Calculated properties

amorphous Hf87Mg13 oxide was studied in r2SCAN+rVV10 (remark: a learned potential made the glass), where its density equals 8.979 g/cm³, its Young's modulus equals 139 GPa, its mean coordination of the cations equals 6.21, its mean bond length equals 2.096 Å and its formation energy equals -3.65 eV/atom.